First-principles data

Crystal, Functional, Remark, Carrier concentration n = p in the undoped material at room temperature [per cm³], Carrier concentration n = p in the undoped material at 600 K [per cm³], Carrier concentration n = p in the undoped material at 900 K [per cm³]
filled skutterudite ThRu4P12, r²SCAN + SOC, "The undoped crystal's own electrons and holes change the coefficient by 10 μV/K or more up to 10¹⁸ per cm³ at 300 K, up to 10¹⁹ at 600 K and up to 10²⁰ at 900 K, and the second set's often at heavier doping and lower temperature too. Those values hang on the gap, and on giving electrons and holes the same relaxation time. r2SCAN usually makes a gap too narrow. HSE06 gives these bands a gap of 0.37 eV", 6.1e+17, 1.2e+19, 3.7e+19